Compound  Space group  System  Method  Result
TaNbWMo  F-43m  -  HSE12s  DOS within ~0.4 eV of E$_{F}$ 0.666 states/eV per atom
Rh$_{4}$IrPtAl$_{6}$  P4/mmm  -  WC  DOS within ~0.4 eV of E$_{F}$ 0.311 states/eV per atom
La$_{8}$P$_{4}$Se$_{2}$S  C2/m  -  HSE12+SOC  DOS within ~0.4 eV of E$_{F}$ 0.366 states/eV per atom
Nb$_{4}$GaO$_{8}$  F-43m  -  PBEsol  DOS within ~0.4 eV of E$_{F}$ 0.401 states/eV per atom
Sr$_{2}$YScCu$_{4}$Zn$_{4}$  C2/m  at the lattice parameters of Sr$_{2}$YScAu$_{4}$Zn$_{4}$  PBEsol  DOS within ~0.4 eV of E$_{F}$ 0.733 states/eV per atom
La$_{8}$As$_{2}$Te$_{4}$SeS  C2/m  -  optB88-vdW  DOS within ~0.4 eV of E$_{F}$ 0.433 states/eV per atom
LaZnAlGaGe  P4mm  -  r2SCAN  DOS within ~0.4 eV of E$_{F}$ 0.414 states/eV per atom
TaV$_{2}$Rh$_{3}$Ni$_{6}$  C2/m  (100) plane strained biaxially by +3%  PBEsol  DOS within ~0.4 eV of E$_{F}$ 0.999 states/eV per atom; E(ε) − E(0) 30.96 meV atom⁻¹; average of the two in-plane principal stresses (tension taken as positive) 12.89 GPa